Calculated properties

low-density amorphous structure of InGaZnO4 at 5.53 grams per cubic centimetre, Ga atom (neighbours O at 1.82, 1.82, 1.89 and 1.89 Å; nearest metal Zn at 2.90 Å; 4.36 Å from the defect) at interstitial H (charge 0; as H on metal; nearest metals Zn at 1.8 Å, In at 2.2 Å, In at 3.0 Å, Zn at 3.1 Å and Zn at 3.3 Å) / LAK on r2SCAN geometries (remark: a learned potential made the glass; the structure isn't a minimum in HSE06; this form is never the stable one in HSE06) / local s spin magnetization inside the PAW sphere: 0.001 electrons / np↑ − np↓ within the atomic PAW sphere: 0.002 electrons / spin-up minus spin-down d occupation in the atom's PAW sphere: 0.001 electrons